1. ordered Ca0.5Sr0.5F2 [R-3m], neutral F vacancy (V_F) (10-fold site), 24-atom supercell, referenced to the pure elements: GGA-PBE (remark: doubtful: it includes the strain energy of another functional's geometry) defect formation enthalpy ΔHf 6.49 eV
2. HfN3TiZr [P3m1], C-on-N substitution (C_N) (next to 3 Hf and 3 Zr), 1-in-12 replacement: rSCAN density of states N(E) averaged over approximately EF ± 0.4 eV 0.338 states/eV per atom
3. ZrTi2N3 [P-3m1], neutral Zr vacancy, 24-atom cell: GGA-PBEsol average outward movement of the atoms coordinating the defect site 0.042 Å, max. displacement of host atoms 0.086 Å
4. ReS3TeW [P21/m], sheet, 1 ML: rVV10 density of states N(E) averaged over approximately EF ± 0.2 eV 0.450 states/eV per atom
5. AsIn3NSb [P3m1], Se-on-As substitution (Se_As), 1-in-4 replacement: r²SCAN (remark: doubtful) density of states N(E) averaged over approximately EF ± 0.4 eV 0.191 states/eV per atom
6. alpha-gallium(III) oxide [R-3c], (0001) surface plane, 9.0 Å thick film: rSCAN (remark: doubtful: it includes the strain energy of another functional's geometry) γ_surf 1.50 J m⁻²
7. ordered Zr0.5Ti0.5O2 [I-4m2], (100) surface plane, 3.9 Å thick film: LDA electron affinity 3.85 eV
8. lead(II) bromide (PbBr2) [Pnma], sheet, 2-layer: rev-vdW-DF2 mean distance to the closest neighbouring atom 3.048 Å, vertical distance between the top and bottom atoms 9.942 Å, average layer spacing d_avg 6.539 Å
9. CdS4SeTeZn5 [Cm]: MACE-MPA-0+D3(BJ) (machine-learned potential) bulk modulus 66 GPa
10. C2HfSi [P63mc], (10-10) surface plane, 14.6 Å thick film: PET-OMat-S+D3(BJ) (machine-learned potential) γ_surf 1.40 J m⁻²
11. CGeSiSn [P3m1], (11-20) surface plane, 3.7 Å thick film: GGA-PBE γ_surf 0.69 J m⁻²
12. WMoSi4 [Cmmm]: SevenNet-0 (machine-learned potential) (remark: without LO-TO splitting) maximum zone-center phonon frequency (no LO-TO splitting) 362 cm-1
13. H2MgMoO5 [P-1]: GGA-PBE E_f -1.93 eV/atom
14. O8Si2SnZr [Cm]: GGA-PBE mean atomic volume 22.9 Å3/atom
15. As2Ge3P4Si3, sheet: GGA-PBE (remark: doubtful) electron affinity 3.87 eV
16. Nb3Sb [P42/mmc], V substituting for Nb (site 1 of 2), under -2.4% of biaxial strain in the (001) plane, 1 in 24: LDA density of states N(E) averaged over approximately EF ± 0.4 eV 0.570 states/eV per atom